First-principles data

Calculations on a surface Ta atom (bonded to 5 N and H, and to C of the adsorbate; 0.7 Å below the adsorbate-free surface's top heavy atom) beside intact adsorbed Pt(MeCp)Me3 on bare, distorted (100) surface of cubic TaN (coverage 0.65 per nm²) with r2SCAN ΔSCF on r2SCAN+rVV10 geometries (remark: its lab check passed, but had no case like this; the thin slab distorts; the surface is metastable, as it has a lower form; partly dissociated, with a bond stretched by over 18%; the slab is probably too thin, so it may be 0.4 eV off; its calibration, in a metal, may not carry over) yield a BE(Ta 4f7/2) relative to the Fermi edge with single-line experimental calibration of 24.04 eV.